DFT results

CaMg4Ir (Pmma), Mn substituting for Ir, 1 in 4
functional: r²SCAN
lattice parameter a: 8.710 angstrom
cell parameter along the b axis: 4.261 angstrom
length of lattice vector c: 7.613 angstrom
⟨d$_{NN}$⟩ (dopant site, 9-fold coordination): 2.867 angstrom
relative change in volume per atom: 2.088 %

Pb$_3$CdSeTe$_3$ (Pmmm), neutral lead vacancy defect (VPb) (site 2 of 2), supercell size: 32 atoms
functional: r²SCAN
remark: doubtful: the moment doesn't fit the electron count, so bands are partly filled on this k-mesh
total spin magnetic moment of the cell: 1.241 μ_B
maximum site-projected spin moment: 0.133 μ_B

LaRuIrB$_2$ (I$\bar{4}$m2), (1 0 0) slab, thickness t = 3.9 Å
functional: GGA-PBEsol
electron work function: 4.71 eV

Mo3VSeTe7 (P3m1), Br substituting for Te (site 6 of 7), 1 in 21
functional: LDA
remark: doubtful: the moment doesn't fit the electron count, so bands are partly filled on this k-mesh
total spin magnetic moment of the cell: 1.811 μ_B
maximum site-projected spin moment: 0.680 μ_B

Ti3CrN4 (Pmmm)
functional: GGA-PBEsol
average DOS within approximately ±0.4 eV of the Fermi level: 0.463 states/eV per atom
spin polarization ratio near the Fermi energy: 6.84 %
maximum site-projected spin moment: 1.875 μ_B

ZrNb$_3$C$_2$N$_2$ (P4/mmm)
functional: PET-OMat-S (machine-learned potential)
remark: without LO-TO splitting
ω$_{max}$(Γ): 558 cm^-1

Fe$_5$Si$_3$ (I4/mcm), germanium dopant on a silicon site (GeSi) (next to 8 Fe and 2 Si), on 1 of 12 sublattice sites
functional: PBEsol+DMFT
largest screened d-shell local moment in the paramagnetic phase: 0.979 μ_B
maximum equal-time d-shell moment: 1.930 μ_B

CaBe2Ge2-type ThCo$_2$P$_2$, (1 0 0) slab, thickness t = 8.0 Å
functional: GGA-PBEsol
electron work function: 3.87 eV

MnNiS$_4$, arsenic dopant on a sulfur site (AsS) (next to 1 Mn and 2 Ni) in a sheet, on 1 of 24 sublattice sites
functional: MACE-MPA-0+D3(BJ) (machine-learned potential)
substitution energy E$_{sub}$: 0.69 eV

Fe$_{13}$Si$_2$ (C2/m)
functional: TASK
net magnetic moment μ: 2.19 μB/atom

MnAgAl$_2$ (P4/mmm), neutral manganese vacancy defect (VMn), relative to the pure elements, supercell of 32 atoms
functional: vdW-DF2
remark: doubtful: it includes the strain energy of another functional's geometry
formation enthalpy: 0.49 eV

Mg$_4$CuO$_5$ (I4/mmm), (1 1 0) slab, thickness t = 8.4 Å
functional: SevenNet-0 (machine-learned potential)
E$_{surf}$: 0.71 J m⁻²